Calculated properties

At the HSE level, the (010) surface of SrMn2F6 (strontium manganese fluoride) [C2/m, #12] (8.1 Å film) (remark: not the ground state) shows a calculated band gap E_g of 4.5 eV.

At the HSE level, Co4Ag4Cu3Ru [Cm] shows a calculated band gap E_g of 0.0 eV.